Simulation summary

| formula | space group | system | functional | remark | result | lab value |
|---|---|---|---|---|---|---|
| LaSb2Se2Y3 | Pm | -0.5% (100) biaxial strain | HSE06 | - | D(E) averaged from about 0.2 eV below to about 0.2 eV above EF 0.324 states/eV per atom; elastic strain energy 0.445 meV atom⁻¹; average in-plane stress (σxx + σyy)/2 (tensile > 0) -0.519 GPa | - |
| Sr2Na2AsPO8 | Amm2 | - | r2SCAN | - | harmonic mean of the directional hole effective masses 3.166 m_0 | - |
| HfO8Si2Sn | P2/m | - | PET-OMAD-S (machine-learned potential) | - | bulk modulus 244 GPa | - |
| HfMgN2 | R-3m | under 5 GPa pressure | HSE06 | - | calculated Eg^dir 3.488 eV | - |
| CrHf2N6TiZr2 | C2 | - | PBEsol | not the ground state | D(E) averaged from about 0.4 eV below to about 0.4 eV above EF 0.431 states/eV per atom; DOS spin polarization near EF 14.92 %; GH 154.1 GPa; E_VRH 387.9 GPa; highest Γ-point phonon frequency of the simulation cell 600.5 cm^-1; largest atomic spin magnetic moment 2.094 Bohr magnetons | - |
| BaMn2P2 | P-3m1 | - | r2SCAN | doubtful: it relaxed to a cell whose proportions differ from the given one's by over 8%; without LO-TO splitting | maximum zone-center phonon frequency (no LO-TO splitting) 271 cm^-1 | - |
| AlAs2In3Sb2 | R3m | -2.4% (0001) biaxial strain | HSE06 | - | calculated bandgap energy 0.0 eV | - |
| C4Nb2SiTa | P3m1 | - | PBEsol | - | formation enthalpy 0.1 eV per atom | - |
| BaInIrTi | F-43m | - | r2SCAN | - | lowest optical-branch frequency at the BZ center (negative for an imaginary mode) 72.90 cm^-1 | - |
| I4K2LiTl | P2/m | - | PBEsol | - | lowest optical-branch frequency at the BZ center (negative for an imaginary mode) -53.29 cm^-1; orientationally averaged electronic relative permittivity εr,∞ 3.871; isotropically averaged refractive index n(λ → ∞) 1.968 | - |
| AgLu2Pd | P4/mmm | +1% axial strain in the [110] direction | HSE06 | doubtful | D(E) averaged from about 0.2 eV below to about 0.2 eV above EF 0.511 states/eV per atom; avg. Fermi velocity vF 7.337 10⁵ m/s | - |
| C3GePb3Sn | Pmm2 | - | SCAN | - | calculated bandgap energy 0.0 eV | - |
| L12-ordered Fe3Pt | - | +2.4% (110) biaxial strain | PBEsol | - | D(E) averaged from about 0.2 eV below to about 0.2 eV above EF 1.141 states/eV per atom; avg. Fermi velocity vF 3.027 10⁵ m/s; DOS spin polarization near EF -49.63 %; largest atomic spin magnetic moment 2.712 Bohr magnetons; elastic strain energy 12.44 meV atom⁻¹; average in-plane stress (σxx + σyy)/2 (tensile > 0) 6.329 GPa | unstrained Fe3Pt (ordered fcc, Pm-3m): ordered moment = 2.7 μB (for Fe) |
| ScZrIr2 | Fm-3m | - | PBEsol | - | formation enthalpy -0.9 eV per atom | - |
| Ge2Mg3O8Zn | P-3m1 | in the Mg3ZnSi2O8 lattice | HSE06 | - | calculated bandgap energy 5.1 eV | - |
| K4Na2Li2Te3Se | Fmm2 | - | PET-OMat-S (machine-learned potential) | - | atomic volume 32 Å3/atom | - |